compound; case; method; frequency of the lowest optical mode at the Γ point [cm⁻¹]
solid In2(mmp)2(Me)4; molecular crystal, space group P21/c, 2 formula units per primitive cell; rev-vdW-DF2; 28
solid Mo(C5H5)(allyl)(CO)2; molecular crystal, space group P21/c, 8 formula units per primitive cell, hypothetical packing copied from the Cr analogue, an ordered model of a disordered crystal; rev-vdW-DF2; 11